BaSr3Ir2O9 in P-3m1 was studied in DFT-r2SCAN, where its ΔHf equals -2.0 eV/atom.
Experiment gives Bi2Te3 (R-3m) a formation enthalpy of -18.75 kcal/mol, or -0.1626 eV/atom (298 K, thermochemical measurement). Within r2SCAN+D3(BJ), orthorhombic bismuth telluride Bi2Te3 in Pnma is found to have a ΔHf of -0.2 eV/atom.
Within r2SCAN+D3(BJ), Sb6SSe3Te5 in Cm is found to have a ΔHf of -0.2 eV/atom.
Ca2CuFeO3Se in P4/nmm was studied in DFT-PBEsol, where its ΔHf equals -1.8 eV/atom.
Within rev-vdW-DF2, a free-standing 2D crystal of hexagonal Ni2AsSe2 in P63/mmc (1L) is found to have a ΔHf of -0.2 eV/atom.
Within DFT-r2SCAN, monoclinic yttrium scandium telluride YSc2Te4 in C2/m is found to have a ΔHf of -1.5 eV/atom.
Within MS0, tetragonal Rh2CaGeP in I4mm (remark: doubtful: it includes the strain energy of another functional's geometry) is found to have a ΔHf of -0.9 eV/atom.
MgZn7S4Se4 in P3m1 was studied in DFT-PBEsol, where its ΔHf equals -0.8 eV/atom.
Within TM, tetragonal calcium palladium gallium silicide Ca2Pd4Ga3Si in P-4m2 is found to have a ΔHf of -0.7 eV/atom.
Within PET-OMat-S (machine-learned potential), Sr2Ba3CaN2Sb2 in Fmmm is found to have a ΔHf of -0.9 eV/atom.
monoclinic Cu3Au2Sn intermetallic in C2 was studied in r2SCAN+SOC, where its ΔHf equals 0.0 eV/atom.
Within DFT-PBEsol, rhombohedral scandium hafnium nitride ScHfN2 in R-3m is found to have a ΔHf of -2.1 eV/atom.
tetragonal SrMgLaIn intermetallic in P4mm was studied in DFT-PBEsol, where its ΔHf equals -0.3 eV/atom.
hexagonal Na6AsBi in P-6m2 was studied in optPBE-vdW (remark: doubtful: it includes the strain energy of another functional's geometry), where its ΔHf equals -0.4 eV/atom.
Within DFT-HSE06, orthorhombic tantalum platinum germanide TaPtGe in Pnma is found to have a ΔHf of -0.6 eV/atom.
In the lab, SiO2 (alpha quartz, P3121) shows a formation enthalpy of -910.94 kJ/mol. beta-tridymite SiO2 in P63/mmc was studied in MS2, where its ΔHf equals -2.9 eV/atom.
Within DFT-PBEsol, Zn4P2BrCl in I-4 is found to have a ΔHf of -0.5 eV/atom.
Within r2SCAN+D3(BJ), triclinic ordered Sr0.7Ca0.3 in P-1 is found to have a ΔHf of 0.0 eV/atom.
Within optPBE-vdW, a sheet of HfTiSe4 in C2/m (1 layer) is found to have a ΔHf of -1.2 eV/atom.
Zr3Ni4Ge4 in Immm was studied in DFT-PBEsol, where its ΔHf equals -0.8 eV/atom.
orthorhombic strontium copper sulfide Sr2Cu3S5 in Immm was studied in DFT-HSE06 (remark: doubtful: it includes the strain energy of another functional's geometry), where its ΔHf equals -0.9 eV/atom.
Within DFT-PBEsol, tetragonal Cu4Zr4Si3GeAs4 in I-42m is found to have a ΔHf of -0.7 eV/atom.
Within DFT-r2SCAN, Cu21Si2Ge in Immm is found to have a ΔHf of 0.0 eV/atom.
monoclinic calcium titanium tin oxide Ca2Ti2SnO8 in C2/m was studied in DFT-HSE06, where its ΔHf equals -2.9 eV/atom.